First-principles data

At the vdW-DF level, a neutral Al interstitial in AlGa4As3Sb2 (Cm) (30-atom cell, from the pure elements) (remark: doubtful: it includes the strain energy of another functional's geometry) shows an E_form of 3.32 eV.
According to r²SCAN, Al substituting for As (4-fold site) in Sr2MgRh4As3 (C222) (1 in 9) has a D(E) averaged from about 0.4 eV below to about 0.4 eV above E_F of 0.525 states/eV per atom.
According to SevenNet-0 (machine-learned potential), GaVO3 (P63/mmc) (remark: doubtful: the cell is unstable against strain in DFT) has a shear modulus (VRH average) of 42.26 GPa, a Young's modulus (Voigt–Reuss–Hill average) of 117.4 GPa, a single-crystal elastic constant C11 of 225.6 GPa, a single-crystal elastic constant C12 of 177.7 GPa, a single-crystal elastic constant C13 of 122.6 GPa and a single-crystal elastic constant C33 of 283.5 GPa.
According to LDA, In3Mg8(100) surface (C2/m) (4.8 Å film) (remark: doubtful: it includes the strain energy of another functional's geometry) has a specific surface energy of 0.83 J/m².
According to vdW-DF-cx, VMnRbBr6(11-20) surface (P312) (6.7 Å film) (remark: doubtful: it includes the strain energy of another functional's geometry) has a specific surface energy of 0.22 J/m².
According to BEEF-vdW, HgAg2SiOSe3 (Cm) (remark: doubtful: it includes the strain energy of another functional's geometry) has an enthalpy of formation of -0.44 eV atom⁻¹.
At the PET-OMat-S (machine-learned potential) level, Al6Fe4ReMn (C2/m) shows an enthalpy of formation of -0.25 eV atom⁻¹.
At the r²SCAN level, V6AsP (Pm-3) shows a D(E) averaged from about 0.4 eV below to about 0.4 eV above E_F of 0.681 states/eV per atom and an excess enthalpy over a mechanical mixture of Pm-3n V3P and Pm-3n V3As of 6.409 meV/atom.
At the vdW-DF3-opt1 level, the (100) surface of Cd2HgS2Te (I-4m2) (10.8 Å film) shows an IP of 5.44 eV.
At the HSE06 level, Ge substituting for Al in PtCu2Al (I-4m2) (1 in 8) (remark: doubtful: it includes the strain energy of another functional's geometry) shows a substitution energy E_sub of 1.18 eV.
According to r2SCAN+rVV10, NiNbGe(010) surface (Pnma) (7.5 Å film) has a D(E) averaged from about 0.2 eV below to about 0.2 eV above E_F of 0.837 states/eV per atom.
According to HSE06, a neutral Mn vacancy in Mn2YB2 (I4/mmm) (25-atom cell, from the pure elements) (remark: doubtful: it includes the strain energy of another functional's geometry) has an E_form of 2.12 eV.
According to LDA, a neutral Br vacancy (site 2 of 2) in Cs2AsBr5 (I4mm) (32-atom cell) has a cell spin magnetic moment of 1 μ_B and a largest local magnetic moment (spin contribution) of 0.876 μ_B.
At the PBEsol level, Al5NiCo2Ir2(110) surface (P2/m) (10.6 Å film) shows a D(E) averaged from about 0.2 eV below to about 0.2 eV above E_F of 0.559 states/eV per atom.
At the HISS level, Nb4B7C (P-6m2) shows a D(E) averaged from about 0.4 eV below to about 0.4 eV above E_F of 0.146 states/eV per atom.
At the LDA level, the (010) surface of K2BC3N3 (Fdd2) (6.6 Å film) shows an IP of 4.01 eV.